Simulation summary

- monoclinic Ga3Al3S6TeSe2 in Cm, #8, +3% biaxial strain in the (001) plane, other dimensions held: PBEsol calculated smallest direct gap 0.627 eV
- tetragonal Ag6AuCuSc4 in I4mm, #107: HSE06 calculated band gap 0.00 eV
- monoclinic C8H7NTe2 in P21, #4: r2SCAN+D3(BJ) energy of formation 0.11 eV per atom
- orthorhombic Sn4PdRhBa2 in Amm2, #38, -1.5% biaxial strain in the (100) plane: vdW-DF-C09 calculated band gap 0.00 eV